Calculated properties

* kesterite-type Cu2S4SnZn, (123) slab: r2SCAN (remark: may be polar) surface energy 0.55 J/m²
* Co7Ge6Sc4 [Im-3m]: r²SCAN+rVV10 shear modulus 105 GPa, Young's modulus 255 GPa